Simulation summary

Sr4Cr2O7 [Cmce] by PBE+U → magnetic moment 0.00 μB/atom
hexagonal MnNiGe, -2% biaxial strain in the (0001) plane by LDA → magnetic moment 0.84 μB/atom